Calculated properties

We ran r²SCAN+rVV10 on the ligand transfer F* + Ga(NMe2)3 → NMe2* + GaF(NMe2)2, which hands NMe2 to a top La atom (originally bonded to 9 F) on LaF3(0001) (1.33 nm² cell) (remark: this method missed its lab check on barriers; a higher saddle may lie on the way; a lower path may exist) and found that its E_a from the adsorbed state is 1.65 eV, its saddle-point energy relative to the separated reactants is -0.21 eV, its transition-state energy relative to the adsorbed products is 0.15 eV and its E_a,overall (largest rise from any state to a later one, incl. desorption) is 3.01 eV.
When the reaction I* + H* → HI(g) (recombinative desorption) at neighbouring atoms of two dimers in one row (Si-I and Ge-H) on (2×1)-reconstructed Si(001) slab with the remaining surface sites capped by H atoms (slab area 2.36 nm² per cell) is calculated with HSE06-D3(BJ)//r²SCAN+rVV10 (remark: r2SCAN+rVV10 missed its lab check on barriers; no saddle was found), the activation energy is 3.10 eV.
When the reaction O-SiH2Me* + H2O → O-SiHMe(OH)* + H2 (co-reactant's ligand exchange; following O-H* + SiH3Me → O-SiH2Me* + H2; the grafted Si is bonded to one O of the surface) on hydroxylated α-cristobalite SiO2(101) (single silanols, 4.9 OH/nm²) (slab area 1.63 nm² per cell) is calculated with RPBE//r²SCAN+rVV10 (remark: r2SCAN+rVV10 missed its lab check on barriers), the activation energy E_a measured from the adsorbed state is 1.44 eV, the saddle-point energy relative to the reactant asymptote is 1.17 eV and the reverse energy barrier from the product state before desorption is 2.22 eV.
When the etch step *GaF + *N + HF(g) + HF(g) → *GaF-F + *N-H + HF(g) (HF splitting its H-F bond over GaF and N, with a second HF as the proton's relay) on GaN(10-10), with one F on each top Ga and one H on each top N (0.99 nm² cell) is calculated with r²SCAN+rVV10 (remark: not checked against measurements; a higher saddle may lie on the way; a lower path may exist; the molecule first splits at other atoms; the saddle covers only a later part of the step), the E_a (from the adsorbed state) is 1.89 eV and the saddle-point energy relative to the separated-reactant asymptote is 0.69 eV.
When the reaction O-Zr(NMe2)3* + H2O → O-Zr(NMe2)2(OH)* + HNMe2 (co-reactant's ligand exchange; following O-H* + Zr(NMe2)4 → O-Zr(NMe2)3* + HNMe2; the grafted Zr is bonded to two O and one OH of the surface) on amorphous Ta2O5 with 4.7 OH groups per square nanometer (periodic surface cell, 1.27 nm²) is calculated with r²SCAN+rVV10 (remark: this method missed its lab check on barriers; a higher saddle may lie on the way; one patch of a glass that a learned potential made; the reference surface relaxed to a lower form; the starting fragment isn't quite the equation's), the E_a from the adsorbed state is 0.82 eV and the ΔE_TS with reactants at infinite separation as reference is 0.03 eV.
When the etch step *OH + *OH → *O + H2O(g) (H2O forming from OH and a neighbouring OH; once the site has reacted with 2 HF) on bare surface of noncrystalline Al2O3 (at a site with one O that starts bonded to H at 0.97, Al at 1.86 and Al at 1.87 Å, whose 0.97 Å bond breaks, 1.11 nm² cell) is calculated with RPBE//r²SCAN+rVV10 (remark: not checked against measurements; one patch of a glass that a learned potential made; the initial surface may have a lower form), the activation energy is 1.31 eV and the backward activation energy E_a,b (adsorbed products as reference) is 0.08 eV.
We ran HSE06-D3(BJ)//r²SCAN+rVV10 on the etch step *Hf + *OH + HF(g) + NH3(g) → *Hf-F + H2O(g) + NH3(g) (HF turning OH into H2O, with NH3 as the proton's relay) on monoclinic HfO2(001), hydroxylated, with 7.6 bridging OH groups per square nanometre (1.06 nm^2 surface supercell) (remark: not checked against measurements; a barrierless path may exist; a higher saddle may lie on the way; the saddle covers only a later part of the step) and found that its forward activation energy, relative to the initial state (IS) is 0.32 eV and its saddle-point energy relative to the separated reactants is -1.51 eV.
When the etch step (*Ge)2GeI2 + HI(g) → (*Ge)GeI3 + *GeH (HI breaking the Ge-Ge back bond; once the site has reacted with 1 HI) on Ge(100)-(2×1), with one H on each dimer atom (1.28 nm² cell) is calculated with HSE06-D3(BJ)//r²SCAN+rVV10 (remark: r2SCAN+rVV10 missed its lab check on barriers; a lower path may exist), the E_a (from the adsorbed state) is 1.31 eV, the saddle-point energy relative to the separated-reactant asymptote is 0.94 eV, the reverse activation barrier is 1.39 eV and the overall energy barrier (largest rise from any state to a later one) is 1.31 eV.
When the reaction SiH3CH3(g) → SiH3* + CH3* (dissociative adsorption) at two top atoms that face each other across a trough (bare Si and bare Si) on Si(110) surface with all other surface sites capped by H (periodic surface cell, 1.25 nm²) is calculated with r²SCAN+rVV10 (remark: this method missed its lab check on barriers), the E_a from the adsorbed state is 0.63 eV, the ΔE_TS with reactants at infinite separation as reference is 0.39 eV, the barrier for the reverse reaction is 2.60 eV and the overall energy barrier (largest rise from any state to a later one) is 0.63 eV.
We ran r²SCAN+rVV10 on the reaction Ge-Se + H2O → Ge-OH + H-Se of one molecule with one Ge-Se bond in amorphous GeSe (at one 2.37 Å bond picked as typical, with the attacked Ge bonded to 2 Se and 2 Ge, and the leaving Se to 2 Ge at an angle of 107° to the bond) (remark: barely checked against measurements; a learned potential made the glass; other bonds change too; probably about 0.2 eV too low, to judge by coupled cluster on molecules; the highest of 2 saddles; includes the molecule's move from another atom, where it may react more easily) and found that its E_TS − E(lowest state of the molecule beside the bond) is 0.98 eV.
When the reaction PH2* → PH* + H* (decomposition of an adsorbed fragment; the group's H moves to a surface Si atom that is bonded to its site) at the two atoms of one dimer (Si-PH2 and bare Si) on 3C-SiC(001)-2×1, otherwise covered with H (periodic surface cell, 1.52 nm²) is calculated with RPBE//r²SCAN+rVV10 (remark: r2SCAN+rVV10 missed its lab check on barriers; the reference surface relaxed to a lower form), the activation energy is 1.00 eV and the barrier for the reverse reaction is 1.24 eV.
When the reaction OH* → O* + H* (ligand's decomposition on a metal; following H2O → OH* + H) on clean Cu(111) (periodic surface cell, 0.88 nm²) is calculated with rev-vdW-DF2//r²SCAN+rVV10 (remark: not checked against measurements), the activation energy is 1.63 eV and the barrier for the reverse reaction is 0.94 eV.
When the reaction O-Ti(OiPr)3* → O-TiH(OiPr)2* + Me2C=O (β-hydride elimination; following O-H* + Ti(OiPr)4 → O-Ti(OiPr)3* + iPrOH; the grafted Ti is bonded to one O and one OH of the surface) on hydroxylated anatase TiO2(001) surface with a terminal OH density of 4.7 nm⁻² (periodic surface cell, 1.28 nm²) is calculated with r²SCAN+rVV10 (remark: not checked against measurements; the saddle may be that of another motion), the activation energy is 2.18 eV and the energy barrier of the reverse surface reaction, from adsorbed products is 0.23 eV.
We ran rev-vdW-DF2//r²SCAN+rVV10 on the etch step SF4(g) → F (on 1 Mg) + SF3 (on 2 Mg and 1 O), with the surface's Mg-O parted (SF4 breaking its S-F bond) on bare MgO(100) (1.41 nm² cell) (remark: not checked against measurements; a barrierless path may exist; the path starts from an adduct; the saddle covers only a later part of the step) and found that its E_a (from the adsorbed state) is 0.66 eV and its saddle-point energy relative to the separated-reactant asymptote is -0.63 eV.
We ran rev-vdW-DF2//r²SCAN+rVV10 on the etch step *PdBr + *Br → PdBr2(g) (the Pd is an adatom, and takes Br from the terrace) on Pd(111) with 1.0 Br per nm² on its terrace (1.05 nm² cell) (remark: not checked against measurements; a higher saddle may lie on the way; another form of the site takes a further ligand with no barrier; its electronic state is in doubt; the saddle may be that of another motion) and found that its activation energy is 0.09 eV and its transition-state energy relative to the adsorbed products is 0.15 eV.
When the reaction Al(CH3)3(g) → Al(CH3)2* + CH3* (dissociative adsorption) at two atoms of one trimer (bare As and bare As) on clean InAs(111)B(2×2) slab (periodic surface cell, 1.92 nm²) is calculated with RPBE//r²SCAN+rVV10 (remark: r2SCAN+rVV10 missed its lab check on barriers), the E_a from the adsorbed state is 1.06 eV, the ΔE_TS with reactants at infinite separation as reference is 1.22 eV and the overall energy barrier (largest rise from any state to a later one) is 1.22 eV.
When the etch step (*N)2(*NH)SiF + HF(g) → (*N)2SiF2···*NH2 (HF adding across the Si-N back bond (to *NH), with a neighbouring group of the surface as the proton's relay) on β-Si3N4(0001) with a NH2 coverage of 6.0 nm⁻² and a NH coverage of 6.0 nm⁻² (1.50 nm^2 surface supercell) is calculated with HSE06-D3(BJ)//r²SCAN+rVV10 (remark: r2SCAN+rVV10 missed its lab check on barriers; a higher saddle may lie on the way; other bonds change too), the E_a from the adsorbed state is 1.40 eV and the saddle-point energy relative to the separated reactants is 0.69 eV.
When the reaction W-O + NH3 → W-NH2 + H-O of one molecule with one W-O bond in glassy WO3 (for the bond with the lowest-energy transition state found) is calculated with r²SCAN on r²SCAN+rVV10 geometries (remark: barely checked against measurements; a learned potential made the glass; its cells are open ones, with large voids; probably about 0.2 eV too low, to judge by coupled cluster on molecules; the search is unsure in glasses with a metal), the E_TS − E(lowest state of the molecule beside the bond) is 1.14 eV.
We ran HSE06-D3(BJ)//r²SCAN+rVV10 on the reaction C(CH3)3* → H* + CH2C(CH3)2(g) (β-hydride elimination; the group's β H atom goes to the Al atom that bore the alkyl) at two bonded surface atoms (Al-C(CH3)3 and bare As) on otherwise unpassivated AlAs(110) surface (periodic surface cell, 1.36 nm²) (remark: not checked against measurements; a lower path may exist; the saddle covers only part of the step) and found that its activation energy is 1.44 eV and its energy barrier of the reverse surface reaction, from adsorbed products is 0.57 eV.
We ran RPBE//r²SCAN+rVV10 on the reaction S-H* + InMe3 → S-InMe2* + CH4 (first ligand exchange) on zinc-blende ZnS(110), with one H2S for each top Zn, a third of them split into SH and H (1.22 nm² cell) (remark: r2SCAN+rVV10 missed its lab check on barriers) and found that its E_a from the adsorbed state is 0.21 eV, its ΔE_TS with reactants at infinite separation as reference is 0.40 eV, its energy barrier of the reverse surface reaction, from adsorbed products is 2.16 eV and its E_a,overall incl. desorption (largest energy increase from any state to a later one) is 0.40 eV.
We ran RPBE//r²SCAN+rVV10 on the reaction O-H* + O-ZnCl* → (O)2Zn* + HCl (later ligand exchange; following O-H* + ZnCl2 → O-ZnCl* + HCl; the grafted Zn is bonded to one O and one OH of the surface) on hydroxylated wurtzite ZnO(0001), with 5.6 bridging OH per nm² (slab area 1.08 nm² per cell) (remark: r2SCAN+rVV10 missed its lab check on barriers; the polar slab has an unscreened field; the saddle may be that of another motion) and found that its activation energy is 2.25 eV, its reverse energy barrier from the product state before desorption is 0.06 eV and its overall ΔE‡ including the desorption step (greatest rise from any state to any that follows it) is 2.25 eV.
When the ligand transfer F* + AlCl(CH3)2 → Cl* + AlF(CH3)2, which hands Cl to a top Y atom (originally bonded to 8 F) on (010) facet of YF3 (1.66 nm^2 surface supercell) is calculated with r²SCAN+rVV10 (remark: this method missed its lab check on barriers; a higher saddle may lie on the way; a lower path may exist), the E_a from the adsorbed state is 0.33 eV, the saddle-point energy relative to the separated reactants is -1.28 eV, the transition-state energy relative to the adsorbed products is 0.81 eV and the E_a,overall (largest rise from any state to a later one, incl. desorption) is 1.99 eV.
We ran ωB97M-V//r²SCAN+rVV10 on the ligand transfer F* + Sn(acac)2 → acac* + SnF(acac), which hands acac to the added Zn atom (originally bonded to 5 F) on ZnF2(110) with an extra ZnF2 formula unit (1.65 nm^2 surface supercell) (remark: r2SCAN+rVV10 missed its lab check on barriers; a higher saddle may lie on the way; a lower path may exist; the saddle covers only a later part of the step) and found that its forward activation energy, relative to the initial state (IS) is 0.85 eV and its saddle-point energy relative to the separated reactants is -1.29 eV.
We ran r²SCAN+rVV10 on the reaction Al-N + NH3 → Al-NH2 + H-N of one molecule with one Al-N bond in glassy Al3O3N (at one 1.88 Å bond picked for a low transition state and for a low product, with the attacked Al bonded to 4 O and 1 N, and the leaving N to 4 Al at angles of 89°, 109° and 110° to the bond) (remark: barely checked against measurements; a learned potential made the glass; other bonds change too; probably about 0.2 eV too low, to judge by coupled cluster on molecules; the search is unsure in glasses with a metal; includes the molecule's move from another atom, where it may react more easily; the attacked bond doesn't fully break) and found that its E_TS − E(lowest state of the molecule beside the bond) is 0.85 eV.
We ran HSE06-D3(BJ)//r²SCAN+rVV10 on the etch step *Ga + *AsH2 + HF(g) → *Ga-F + AsH3(g) (HF turning AsH2 into AsH3, with its F going to Ga; once the site has reacted with 2 HF) on clean (110) facet of In0.5Ga0.5As (supercell cross-section 1.46 nm²) (remark: not checked against measurements; a higher saddle may lie on the way; the alloy is an ordered stand-in; the saddle covers only a later part of the step) and found that its E_a (from the adsorbed state) is 0.61 eV and its saddle-point energy relative to the separated-reactant asymptote is 0.09 eV.
We ran rev-vdW-DF2//r²SCAN+rVV10 on the etch step *InCl + HCl(g) → *InCl-Cl + H (on 1 P), where Cl is shared with In (HCl splitting its H-Cl bond; once the site has reacted with 1 HCl) on clean InP(110) slab (1.47 nm^2 surface supercell) (remark: not checked against measurements; a higher saddle may lie on the way; the saddle covers only a later part of the step) and found that its forward activation energy, relative to the initial state (IS) is 0.69 eV and its saddle-point energy relative to the separated reactants is -0.65 eV.
When the ligand transfer F* + AlCl(CH3)2 → Cl* + AlF(CH3)2, which hands Cl to a top Al atom (originally bonded to 5 F) on α-AlF3(11-20) (1.39 nm² cell) is calculated with r²SCAN+rVV10 (remark: this method missed its lab check on barriers; a higher saddle may lie on the way; a lower path may exist), the E_a from the adsorbed state is 0.16 eV, the saddle-point energy relative to the separated reactants is -1.84 eV and the transition-state energy relative to the adsorbed products is 0.23 eV.
When the ligand transfer F* + Hhfac → hfac* + HF, which hands hfac to a top Ga atom (originally bonded to 5 F) on GaF3(01-12) surface at its five-coordinated site (2.01 nm^2 surface supercell) is calculated with r²SCAN+rVV10 (remark: this method missed its lab check on barriers; a lower path may exist), the E_a from the adsorbed state is 1.65 eV, the saddle-point energy relative to the separated reactants is -0.08 eV and the transition-state energy relative to the adsorbed products is 1.17 eV.
When the reaction B-N + CH3OH → B-OCH3 + H-N of one molecule with one B-N bond in Si28B24N54C8H10 model of amorphous SiBCN with 8 at.% hydrogen (one typical site, d(B–N) = 1.44 Å, attacked B bound to 2 N + 1 C, leaving N to 2 B + 1 Si, ∠(attacked–leaving–neighbor) = 117°, 121°) is calculated with rev-vdW-DF2 on r²SCAN+rVV10 geometries (remark: barely checked against measurements; the glass is a bond-switching model; other bonds change too; this glass's gap and easiest reactions may be those of defects; probably about 0.2 eV too low, to judge by coupled cluster on molecules; the attacked bond doesn't fully break), the E_TS − E(lowest state of the molecule beside the bond) is 1.86 eV.
When the ligand transfer F* + HCOOH → HCOO* + HF, which hands HCOO to a top Hf atom (originally bonded to 6 F) on (100) facet of HfF4 (1.52 nm^2 surface supercell) is calculated with rev-vdW-DF2//r²SCAN+rVV10 (remark: r2SCAN+rVV10 missed its lab check on barriers), the E_a from the adsorbed state is 1.21 eV, the saddle-point energy relative to the separated reactants is -0.24 eV and the transition-state energy relative to the adsorbed products is 0.56 eV.
We ran RPBE//r²SCAN+rVV10 on the reaction CH3* + H* → CH4(g) (recombinative desorption) at two top atoms that face each other across a trough (In-CH3 and Sb-H) on otherwise clean InSb(110) (1.80 nm² cell) (remark: r2SCAN+rVV10 missed its lab check on barriers) and found that its activation energy is 0.92 eV and its energy barrier of the reverse surface reaction, from adsorbed products is 2.20 eV.
When the reaction WCl5 → WCl4* + Cl* (dissociative adsorption) on clean Al(111) (periodic surface cell, 1.10 nm²) is calculated with RPBE//r²SCAN+rVV10 (remark: r2SCAN+rVV10 missed its lab check on barriers), the E_a from the adsorbed state is 0.09 eV, the ΔE_TS with reactants at infinite separation as reference is -1.24 eV and the barrier for the reverse reaction is 0.39 eV.